Relaxed structures from a DFT study of interstitial Ge at the 30° Shockley partial in Si (Fd-3m)

They can include metastable forms and reference structures, such as a clean host or a free molecule. Learned potentials proposed many of the starting structures, and made any amorphous part.

The defect in the perfect supercell (GeSi576, charge -1, net moment 1 μB), relaxed in r2SCAN:
577
Lattice="20.0042 -18.8602 0 20.0042 18.8602 0 0 0 15.3993" pbc="T T T"
Si 20.006 -16.501 0
Si 22.227 -15.716 -0.001
Si 15.56 -13.356 0
Si 17.783 -12.572 -0.001
Si 11.113 -10.212 0
Si 13.336 -9.429 -0.001
Si 13.335 -7.072 -0.001
Si 8.888 -6.286 0
Si 28.909 -6.266 0.007
Si 8.889 -3.929 0
Si 35.569 -3.92 0.013
Si 4.442 -3.144 0.002
Si 11.112 -3.145 -0.001
Si 31.107 -3.108 0.028
Si 4.443 -0.787 0
Si 11.113 -0.788 -0.001
Si 31.11 -0.758 0.004
Si 37.786 -0.781 0
Si -0.001 0.002 0.002
Si 6.665 -0.002 0
Si 13.336 -0.004 -0.001
Si 33.34 0.009 0.001
Si 6.667 2.354 -0.001
Si 13.336 2.353 0
Si 20.005 2.354 0
Si 33.34 2.365 0
Si 8.89 3.14 -0.001
Si 15.562 3.13 0.003
Si 22.227 3.142 -0.001
Si 35.563 3.148 0
Si 28.891 3.157 0
Si 15.563 5.484 0.008
Si 22.226 5.5 0.002
Si 28.892 5.512 0.001
Si 11.116 6.281 0.008
Si 17.781 6.28 0.006
Si 24.448 6.289 0
Si 31.116 6.292 -0.001
Si 11.14 8.638 0.012
Si 17.782 8.638 0.011
Si 24.448 8.646 0.002
Si 20.003 9.427 0.007
Si 26.669 9.434 0.001
Si 20.004 11.785 0.008
Si 26.67 11.791 0.001
Si 15.617 12.585 0.034
Si 22.225 12.573 0.004
Si 22.224 14.93 0.003
Si 17.785 15.721 0.008
Si 13.402 9.344 0.114
Si 13.471 11.706 0.217
Si 18.893 -15.716 1.925
Si 18.894 -13.359 1.924
Si 25.564 -13.36 1.922
Si 14.447 -12.571 1.924
Si 21.117 -12.574 1.923
Si 14.448 -10.214 1.924
Si 21.118 -10.217 1.922
Si 27.789 -10.216 1.917
Si 10 -9.427 1.924
Si 16.671 -9.431 1.922
Si 23.34 -9.432 1.92
Si 10 -7.071 1.924
Si 16.67 -7.074 1.922
Si 23.345 -7.074 1.915
Si 30.017 -7.081 1.919
Si 12.222 -6.287 1.923
Si 18.893 -6.291 1.92
Si 25.571 -6.289 1.907
Si 5.554 -3.928 1.926
Si 12.224 -3.93 1.924
Si 18.896 -3.935 1.92
Si 25.566 -3.93 1.916
Si 32.234 -3.918 1.932
Si 7.777 -3.144 1.925
Si 14.447 -3.147 1.923
Si 21.118 -3.146 1.919
Si 27.787 -3.137 1.92
Si 34.454 -3.138 1.933
Si 1.111 -0.786 1.927
Si 7.778 -0.788 1.925
Si 14.448 -0.791 1.923
Si 21.117 -0.789 1.922
Si 27.783 -0.778 1.922
Si 34.45 -0.781 1.925
Si 3.333 0 1.926
Si 10.001 -0.004 1.925
Si 16.673 -0.01 1.924
Si 23.339 -0.001 1.92
Si 30.001 0.022 1.925
Si 36.674 0.002 1.926
Si 16.673 2.345 1.928
Si 3.335 2.357 1.924
Si 10.002 2.352 1.924
Si 23.338 2.357 1.923
Si 30.001 2.375 1.927
Si 36.674 2.36 1.925
Si 5.558 3.143 1.924
Si 12.226 3.132 1.928
Si 18.893 3.138 1.926
Si 25.559 3.147 1.923
Si 32.227 3.15 1.925
Si 12.229 5.486 1.931
Si 18.894 5.496 1.93
Si 25.559 5.504 1.925
Si 32.228 5.506 1.925
Si 7.783 6.286 1.921
Si 21.115 6.285 1.928
Si 27.78 6.296 1.925
Si 21.116 8.643 1.931
Si 27.781 8.651 1.926
Si 10.011 9.42 1.923
Si 16.686 9.416 1.948
Si 23.337 9.431 1.928
Si 23.338 11.789 1.929
Si 18.914 12.568 1.946
Si 25.559 12.576 1.926
Si 18.896 14.928 1.932
Si 21.116 15.716 1.93
Si 32.228 -6.273 1.968
Si 14.47 6.219 1.962
Si 14.495 8.553 2.006
Si 16.701 11.779 1.954
Si 20.004 -16.503 3.85
Si 22.227 -15.717 3.849
Si 15.559 -13.358 3.849
Si 22.229 -13.36 3.848
Si 17.782 -12.574 3.848
Si 24.452 -12.574 3.847
Si 11.112 -10.212 3.849
Si 17.782 -10.216 3.847
Si 24.453 -10.216 3.845
Si 13.335 -9.429 3.848
Si 20.005 -9.432 3.846
Si 26.678 -9.431 3.843
Si 13.333 -7.073 3.847
Si 20.006 -7.075 3.843
Si 26.676 -7.073 3.837
Si 15.556 -6.289 3.845
Si 22.23 -6.289 3.84
Si 28.9 -6.287 3.839
Si 15.559 -3.933 3.847
Si 22.229 -3.931 3.844
Si 28.897 -3.928 3.844
Si 17.783 -3.152 3.845
Si 11.112 -3.146 3.85
Si 24.452 -3.145 3.842
Si 11.113 -0.79 3.85
Si 17.785 -0.797 3.847
Si 24.45 -0.786 3.845
Si 31.113 -0.777 3.845
Si 6.668 0 3.85
Si 20.005 -0.005 3.847
Si 26.671 0.004 3.846
Si 33.338 0.004 3.85
Si 6.669 2.357 3.849
Si 26.67 2.362 3.848
Si 33.338 2.361 3.849
Si 8.892 3.142 3.849
Si 22.226 3.142 3.848
Si 35.562 3.145 3.85
Si 28.889 3.158 3.849
Si 8.894 5.5 3.848
Si 28.89 5.513 3.85
Si 24.447 6.29 3.85
Si 31.115 6.292 3.849
Si 26.669 9.438 3.849
Si 8.889 -6.285 3.85
Si 8.889 -3.929 3.85
Si 35.563 -3.931 3.856
Si 4.445 -3.142 3.853
Si 31.118 -3.136 3.852
Si 4.445 -0.785 3.851
Si 37.784 -0.786 3.851
Si -0.002 -0.001 3.851
Si 13.337 -0.009 3.851
Si 13.339 2.346 3.853
Si 20.005 2.353 3.85
Si 15.57 3.109 3.865
Si 15.576 5.456 3.878
Si 22.227 5.5 3.852
Si 11.118 6.282 3.852
Si 17.787 6.276 3.86
Si 11.119 8.64 3.852
Si 17.795 8.637 3.868
Si 24.449 8.648 3.852
Si 13.345 9.416 3.87
Si 20.014 9.426 3.863
Si 13.34 11.781 3.865
Si 20.02 11.785 3.867
Si 26.669 11.793 3.852
Si 15.562 12.57 3.861
Si 22.236 12.574 3.86
Si 22.228 14.931 3.855
Si 17.781 15.715 3.855
Si 18.892 -15.717 5.774
Si 18.893 -13.36 5.773
Si 25.563 -13.359 5.773
Si 14.446 -12.572 5.773
Si 21.116 -12.575 5.772
Si 14.446 -10.215 5.773
Si 21.117 -10.217 5.77
Si 27.787 -10.216 5.771
Si 10 -9.426 5.774
Si 16.669 -9.431 5.772
Si 23.34 -9.431 5.769
Si 10.001 -7.07 5.775
Si 16.667 -7.074 5.769
Si 23.337 -7.073 5.765
Si 30.007 -7.073 5.767
Si 12.224 -6.287 5.774
Si 18.888 -6.291 5.766
Si 25.56 -6.288 5.761
Si 32.23 -6.29 5.768
Si 5.556 -3.927 5.778
Si 12.224 -3.932 5.774
Si 18.893 -3.935 5.77
Si 25.563 -3.929 5.767
Si 32.225 -3.93 5.774
Si 7.779 -3.143 5.776
Si 14.448 -3.15 5.773
Si 21.115 -3.146 5.768
Si 27.786 -3.143 5.771
Si 34.448 -3.145 5.778
Si 1.11 -0.786 5.777
Si 7.779 -0.786 5.775
Si 14.45 -0.795 5.775
Si 21.115 -0.789 5.771
Si 27.782 -0.783 5.769
Si 34.448 -0.786 5.775
Si 3.333 0 5.776
Si 10.002 -0.002 5.774
Si 16.677 -0.023 5.777
Si 23.337 0 5.769
Si 30.002 0.012 5.767
Si 36.671 -0.001 5.776
Si 16.681 2.327 5.782
Si 3.334 2.357 5.774
Si 10.003 2.355 5.775
Si 23.337 2.358 5.772
Si 30.001 2.369 5.77
Si 36.673 2.357 5.774
Si 5.557 3.143 5.774
Si 12.227 3.137 5.776
Si 18.896 3.135 5.778
Si 25.557 3.15 5.771
Si 32.226 3.149 5.773
Si 12.227 5.494 5.777
Si 18.898 5.494 5.783
Si 25.558 5.507 5.774
Si 32.227 5.505 5.773
Si 7.782 6.286 5.773
Si 14.453 6.273 5.782
Si 21.119 6.283 5.78
Si 27.777 6.303 5.77
Si 14.449 8.633 5.793
Si 21.123 8.641 5.785
Si 27.779 8.656 5.774
Si 10.007 9.428 5.774
Si 16.67 9.426 5.785
Si 23.342 9.431 5.78
Si 16.671 11.785 5.787
Si 23.342 11.788 5.785
Si 18.894 12.571 5.783
Si 25.562 12.576 5.78
Si 18.891 14.929 5.781
Si 21.113 15.716 5.779
Si 20.003 -16.503 7.699
Si 22.226 -15.718 7.699
Si 15.558 -13.358 7.698
Si 22.228 -13.36 7.698
Si 17.781 -12.574 7.697
Si 24.451 -12.574 7.697
Si 11.113 -10.211 7.699
Si 17.781 -10.217 7.696
Si 24.45 -10.216 7.694
Si 13.336 -9.428 7.698
Si 20.003 -9.432 7.694
Si 26.672 -9.43 7.695
Si 13.336 -7.072 7.698
Si 19.996 -7.076 7.689
Si 26.667 -7.071 7.687
Si 8.891 -6.285 7.701
Si 15.559 -6.289 7.697
Si 22.214 -6.289 7.684
Si 28.89 -6.288 7.689
Si 8.89 -3.929 7.701
Si 15.56 -3.933 7.698
Si 22.225 -3.931 7.692
Si 28.895 -3.926 7.697
Si 35.556 -3.932 7.705
Si 17.785 -3.154 7.699
Si 4.442 -3.143 7.702
Si 11.113 -3.145 7.699
Si 24.448 -3.143 7.691
Si 31.117 -3.131 7.695
Si 4.444 -0.786 7.701
Si 11.114 -0.789 7.699
Si 17.786 -0.799 7.702
Si 24.447 -0.785 7.692
Si 31.11 -0.773 7.69
Si 37.782 -0.787 7.702
Si 6.667 -0.001 7.7
Si 13.338 -0.007 7.699
Si 20.006 -0.006 7.699
Si 26.667 0.008 7.69
Si 33.336 0.005 7.699
Si 13.338 2.349 7.7
Si 6.668 2.357 7.699
Si 20.006 2.352 7.702
Si 26.668 2.366 7.693
Si 33.337 2.362 7.697
Si 8.892 3.142 7.699
Si 15.566 3.122 7.696
Si 22.228 3.141 7.7
Si 35.561 3.145 7.699
Si 28.884 3.171 7.684
Si 8.893 5.5 7.7
Si 15.566 5.475 7.699
Si 22.228 5.499 7.704
Si 28.888 5.522 7.691
Si 11.117 6.283 7.701
Si 17.782 6.282 7.704
Si 24.449 6.289 7.702
Si 31.116 6.294 7.697
Si 11.118 8.641 7.7
Si 17.782 8.641 7.709
Si 24.45 8.646 7.705
Si 13.34 9.423 7.709
Si 20.004 9.427 7.705
Si 26.671 9.435 7.702
Si 13.327 11.782 7.677
Si 19.999 11.786 7.71
Si 26.672 11.791 7.704
Si 15.547 12.569 7.705
Si 22.222 12.573 7.706
Si 22.224 14.931 7.704
Si 17.775 15.715 7.704
Si 20.001 18.859 7.701
Si 18.892 -15.716 9.624
Si 18.893 -13.359 9.623
Si 25.562 -13.362 9.623
Si 14.448 -12.569 9.623
Si 21.116 -12.575 9.622
Si 14.448 -10.213 9.623
Si 21.115 -10.218 9.619
Si 27.781 -10.217 9.622
Si 10.002 -9.427 9.625
Si 16.672 -9.43 9.622
Si 23.336 -9.432 9.618
Si 10.002 -7.071 9.626
Si 16.671 -7.074 9.622
Si 23.32 -7.073 9.605
Si 29.994 -7.081 9.608
Si 12.225 -6.287 9.624
Si 18.895 -6.292 9.621
Si 25.532 -6.287 9.598
Si 32.207 -6.265 9.593
Si 5.554 -3.928 9.627
Si 12.225 -3.93 9.624
Si 18.896 -3.936 9.623
Si 25.558 -3.929 9.613
Si 32.215 -3.902 9.632
Si 7.777 -3.144 9.625
Si 14.448 -3.147 9.623
Si 21.118 -3.147 9.62
Si 27.778 -3.132 9.618
Si 34.441 -3.136 9.623
Si 1.108 -0.788 9.626
Si 7.778 -0.788 9.624
Si 14.449 -0.79 9.624
Si 21.118 -0.79 9.623
Si 27.778 -0.774 9.612
Si 34.446 -0.779 9.625
Si 3.33 -0.002 9.625
Si 10.001 -0.003 9.624
Si 16.673 -0.009 9.624
Si 23.34 -0.001 9.621
Si 36.67 0.003 9.626
Si 29.985 0.054 9.588
Si 16.672 2.347 9.626
Si 3.333 2.356 9.624
Si 10.002 2.353 9.624
Si 23.339 2.356 9.624
Si 29.993 2.397 9.603
Si 36.673 2.36 9.624
Si 5.556 3.141 9.624
Si 12.226 3.137 9.623
Si 18.893 3.139 9.626
Si 25.56 3.147 9.622
Si 32.227 3.153 9.621
Si 12.227 5.492 9.625
Si 18.892 5.497 9.629
Si 25.56 5.504 9.625
Si 32.229 5.508 9.622
Si 7.78 6.285 9.624
Si 14.457 6.256 9.616
Si 21.114 6.285 9.628
Si 27.781 6.294 9.624
Si 14.454 8.602 9.616
Si 21.113 8.643 9.631
Si 27.783 8.65 9.626
Si 9.998 9.422 9.617
Si 16.662 9.421 9.63
Si 23.335 9.431 9.629
Si 16.651 11.782 9.637
Si 23.335 11.788 9.63
Si 18.878 12.569 9.634
Si 25.557 12.575 9.627
Si 18.885 14.928 9.63
Si 21.109 15.714 9.628
Si 13.371 11.761 11.448
Si 20.003 -16.503 11.549
Si 22.225 -15.719 11.549
Si 15.562 -13.352 11.548
Si 22.227 -13.362 11.547
Si 17.785 -12.57 11.548
Si 24.448 -12.577 11.547
Si 11.113 -10.213 11.549
Si 17.785 -10.214 11.547
Si 24.45 -10.219 11.542
Si 13.337 -9.429 11.549
Si 20.008 -9.431 11.546
Si 26.666 -9.433 11.544
Si 13.336 -7.072 11.549
Si 20.007 -7.074 11.546
Si 26.634 -7.075 11.51
Si 15.559 -6.289 11.547
Si 22.229 -6.288 11.543
Si 28.857 -6.266 11.505
Si 8.889 -3.929 11.55
Si 15.56 -3.932 11.548
Si 22.23 -3.931 11.544
Si 28.905 -3.903 11.537
Si 11.113 -3.144 11.549
Si 17.784 -3.149 11.547
Si 24.453 -3.145 11.542
Si 31.102 -3.027 11.525
Si 11.113 -0.788 11.549
Si 17.784 -0.793 11.548
Si 24.452 -0.787 11.545
Si 31.092 -0.692 11.506
Si 6.665 -0.003 11.549
Si 13.336 -0.003 11.549
Si 20.006 -0.004 11.547
Si 26.673 0.005 11.543
Si 33.337 0.02 11.546
Si 6.666 2.353 11.549
Si 20.005 2.354 11.55
Si 26.671 2.362 11.547
Si 33.344 2.372 11.547
Si 8.889 3.139 11.548
Si 22.227 3.142 11.549
Si 28.892 3.154 11.546
Si 35.566 3.154 11.548
Si 8.891 5.495 11.549
Si 28.892 5.509 11.549
Si 11.113 6.283 11.547
Si 31.117 6.291 11.549
Si 11.11 8.635 11.541
Si 13.347 9.395 11.549
Si 8.889 -6.285 11.55
Si 35.554 -3.916 11.55
Si 4.44 -3.144 11.551
Si 4.442 -0.788 11.55
Si 37.783 -0.782 11.551
Si -0.003 0 11.55
Si 13.336 2.354 11.55
Si 15.561 3.135 11.55
Si 15.559 5.489 11.553
Si 22.226 5.5 11.552
Si 17.779 6.282 11.553
Si 24.448 6.289 11.55
Si 17.775 8.641 11.556
Si 24.448 8.646 11.552
Si 19.998 9.427 11.555
Si 26.67 9.434 11.551
Si 19.997 11.785 11.556
Si 26.67 11.791 11.551
Si 15.562 12.591 11.574
Si 22.22 12.572 11.554
Si 22.222 14.93 11.552
Si 17.776 15.72 11.555
Si 31.607 -5.655 12.402
Si 29.893 -7.09 13.442
Si 18.897 -15.71 13.475
Si 18.897 -13.354 13.473
Si 25.554 -13.376 13.472
Si 14.448 -12.57 13.474
Si 21.119 -12.572 13.472
Si 14.448 -10.214 13.473
Si 21.121 -10.215 13.471
Si 27.769 -10.248 13.464
Si 10.001 -9.428 13.474
Si 16.672 -9.43 13.472
Si 23.344 -9.43 13.469
Si 10.001 -7.071 13.474
Si 16.671 -7.074 13.472
Si 23.343 -7.072 13.469
Si 12.224 -6.287 13.473
Si 18.895 -6.29 13.47
Si 25.564 -6.289 13.456
Si 5.554 -3.928 13.476
Si 12.224 -3.93 13.473
Si 18.896 -3.933 13.471
Si 25.567 -3.931 13.465
Si 32.226 -3.733 13.476
Si 7.777 -3.143 13.475
Si 14.448 -3.146 13.473
Si 21.118 -3.146 13.47
Si 27.785 -3.135 13.46
Si 34.479 -3.114 13.485
Si 1.106 -0.79 13.476
Si 7.778 -0.787 13.474
Si 14.448 -0.79 13.473
Si 21.118 -0.789 13.472
Si 27.785 -0.778 13.468
Si 34.458 -0.762 13.474
Si 3.328 -0.006 13.475
Si 10.001 -0.001 13.474
Si 16.672 -0.008 13.473
Si 23.34 -0.001 13.47
Si 30.003 0.023 13.468
Si 36.678 0.016 13.474
Si 3.328 2.349 13.473
Si 16.672 2.348 13.475
Si 10.002 2.356 13.473
Si 23.338 2.357 13.473
Si 30.002 2.374 13.476
Si 36.679 2.37 13.474
Si 5.548 3.131 13.473
Si 12.225 3.143 13.475
Si 18.893 3.139 13.475
Si 25.56 3.147 13.472
Si 32.228 3.15 13.473
Si 12.226 5.5 13.477
Si 18.891 5.497 13.478
Si 25.559 5.504 13.475
Si 32.229 5.506 13.474
Si 7.766 6.265 13.472
Si 14.454 6.277 13.482
Si 21.113 6.285 13.477
Si 27.781 6.294 13.474
Si 14.447 8.633 13.506
Si 21.113 8.643 13.479
Si 27.781 8.65 13.475
Si 9.999 9.403 13.477
Si 16.666 9.417 13.486
Si 23.335 9.43 13.477
Si 16.667 11.777 13.488
Si 23.335 11.788 13.477
Si 18.888 12.57 13.483
Si 25.557 12.575 13.476
Si 18.886 14.929 13.479
Si 21.109 15.713 13.477
Ge 12.329 11.182 13.65
Si 22.23 -13.359 15.398
Si 24.453 -12.574 15.396
Si 17.784 -10.215 15.397
Si 24.455 -10.215 15.395
Si 20.007 -9.432 15.395
Si 26.679 -9.436 15.387
Si 20.006 -7.075 15.395
Si 26.688 -7.075 15.379
Si 15.559 -6.289 15.397
Si 22.228 -6.289 15.392
Si 15.559 -3.932 15.397
Si 22.231 -3.931 15.394
Si 28.895 -3.913 15.39
Si 17.784 -3.149 15.396
Si 24.454 -3.144 15.391
Si 17.784 -0.793 15.397
Si 24.452 -0.786 15.394
Si 20.006 -0.003 15.397
Si 26.673 0.005 15.394
Si 26.671 2.362 15.398
Si 8.892 5.495 15.396
